DFT results

SnAu₂ (I4/mmm) by DFT (PBEsol) => V/N 19.4 Å3/atom
cadmium(II) oxide (CdO) (P6₃/mmc), (101̄0) surface plane, film thickness 10.0 Å by DFT-LDA => electron affinity (EA) 5.29 eV
NbNi3 (P63/mmc), (0001) surface, 8.5 Å film by HSE06 hybrid DFT => theoretical VBM–CBM gap 0.00 eV
Cu2HgGeS2Se2 (Fmm2), (110) surface, 11.2 Å film by HSE06 hybrid DFT => theoretical minimum direct band gap 0.322 eV
SiSbSe₃, neutral missing antimony atom in a sheet, 30-atom simulation cell, with respect to the elemental phases by HSE06 hybrid DFT (remark: doubtful: it includes the strain energy of another functional's geometry) => formation energy E_f 2.22 eV
GaIn₂Ag₃Se₆ (C2), zinc dopant on an indium site (site 1 of 3), 1 of 4 replaced by r2SCAN meta-GGA => a-axis length 8.541 Å, cell length b 11.46 Å, lattice constant c 13.56 Å, mean distance between the dopant and its 4 nearest neighbours 2.463 Å, ΔV_atom/V_atom -2.580 %
tungsten dioxydichloride (WO₂Cl₂) (Cc), 2D sheet, 3 monolayers by r2SCAN+rVV10 => energy of cleavage 0.19 J/m2
MoBaSbO₆ (P312), neutral interstitial barium, 27-atom simulation cell, with respect to the elemental phases by rVV10 (remark: doubtful: it includes the strain energy of another functional's geometry) => formation energy E_f 2.19 eV
HfSiC₂ (P6₃mc), aluminum dopant on a silicon site (site 1 of 2), 8.33% Al doping by r2SCAN meta-GGA => a-axis length 3.312 Å, lattice constant c 22.17 Å, mean distance between the dopant and its 4 nearest neighbours 2.091 Å, ΔV_atom/V_atom 0.705 %
Co₂NbMg, slab model of the (110) surface, approx. thickness 9 Å, Ni instead of the outermost Co by DFT (PBEsol) => density of states N(E) averaged over approximately EF ± 0.2 eV 0.744 states/eV per atom, spin polarization near EF 12.72 %, largest local spin magnetic moment μ_spin 0.502 μ_B
(001)-oriented NiVGe surface (Pnma), film thickness 10.5 Å by r2SCAN meta-GGA => surface energy σ 2.16 J/m2
Pt₆Co₅W (Cmmm) by HSE06 hybrid DFT => density of states N(E) averaged over approximately EF ± 0.4 eV 0.360 states/eV per atom, spin polarization near EF -9.53 %, largest local spin magnetic moment μ_spin 2.368 μ_B
(100)-oriented GaAgMg₂Se₄ surface (I4̄2m), film thickness 11.9 Å by r2SCAN meta-GGA => theoretical VBM–CBM gap 1.45 eV
MoTiNb₂C₄ (I4̄m2), iron dopant on a molybdenum site, 1 of 4 replaced by r2SCAN meta-GGA => density of states N(E) averaged over approximately EF ± 0.4 eV 0.381 states/eV per atom, spin polarization near EF -4.25 %, net μ_spin per cell 4.538 μ_B, largest local spin magnetic moment μ_spin 3.420 μ_B
In2Ga3As2Sb3 (Imm2), (010) surface, 8.6 Å film by HSE06 hybrid DFT => E_vac − E_VBM 4.84 eV
AlNbC (P4/nmm), neutral missing niobium atom, cell size N_atoms = 48 by r2SCAN meta-GGA => density of states N(E) averaged over approximately EF ± 0.4 eV 0.420 states/eV per atom